At the rev-vdW-DF2 level, bond cleavage in N2O* to yield NO* and N* on Mo(110) with an acetylacetonate adlayer of 2.3 ligands nm⁻² (1.75 nm² cell, acac: acetylacetonate) (remark: this method missed its lab check on clean surfaces' barriers; the layer has a lower arrangement that the search missed; the barrier may be too high, as the path starts above the reactants' lowest state; the layer rearranges into a higher form than its reference, and a lower one may exist) shows a reverse barrier height, E_b,rev, from products at infinite separation on the surface of 2.67 eV and a transition-state level on the energy profile, with the gas-phase reactant as zero of -2.05 eV.
According to r2SCAN+rVV10//rev-vdW-DF2, the reaction Si3H8* → SiH3SiH2* + SiH3* on Ni-terminated δ-Ni2Si(100) (axes b < a < c) precovered with 5.7 CO per nm² (1.05 nm² cell) (remark: the same calculation in rev-vdW-DF2 missed its lab check on clean surfaces' barriers; the layer rearranges into a higher form than its reference, and a lower one may exist; the barrier may be too high, as the path starts above the reactants' lowest state) has a reverse barrier height, E_b,rev, from products at infinite separation on the surface of 2.39 eV.